DFT results

| Crystal | Symmetry | Method | Volume [Å³/atom] |
|---|---|---|---|
| A15 W3Si | Pm-3n, No. 223 | r2SCAN | 14.8 |
| Ga3Al3Ni4V2 | I4/mmm, No. 139 | HSE06 | 12.5 |